When hole carriers in Ba(OH)2·3H2O in Pnma is calculated with r²SCAN + spin-orbit coupling (remark: The holes are so heavy that they may hop rather than move in bands, which the calculation assumes), the Seebeck coefficient at 900 K (doping 1e+18 per cm³) is 860 μV/K, the Seebeck coefficient at 900 K (doping 1e+19 per cm³) is 662 μV/K, the Seebeck coefficient at 900 K (doping 1e+20 per cm³) is 463 μV/K and the Seebeck coefficient at 900 K (doping 1e+21 per cm³) is 265 μV/K. We ran r²SCAN + spin-orbit coupling on free carriers (electrons) in Ge2La6MgS14 in P3 and found that its highest power factor over relaxation time (300 K) is 7.8 ×10¹⁰ W/(m K² s), its highest power factor over relaxation time (600 K) is 16 ×10¹⁰ W/(m K² s) and its highest power factor over relaxation time (900 K) is 19 ×10¹⁰ W/(m K² s). We ran r2SCAN meta-GGA on BaAg2GeSeS3 in Cm (remark: signs depend on the cell's orientation) and found that its second-harmonic coefficient (d12) is 11.3 pm/V, its second-harmonic coefficient (d13) is -7.76 pm/V, its second-harmonic coefficient (d33) is 1.44 pm/V, its second-harmonic coefficient (d31) is 0.73 pm/V, its second-harmonic coefficient (d32) is 0.59 pm/V and its second-harmonic coefficient (d11) is 0.13 pm/V. When silicon triboride (SiB3) in Imma is calculated with r2SCAN meta-GGA, the vibrational free energy (50 K) is 114 meV/atom, the vibrational free energy (100 K) is 114 meV/atom, the vibrational free energy (200 K) is 111 meV/atom, the vibrational free energy (298 K) is 104 meV/atom, the vibrational free energy (600 K) is 58 meV/atom and the vibrational free energy (1000 K) is -53 meV/atom.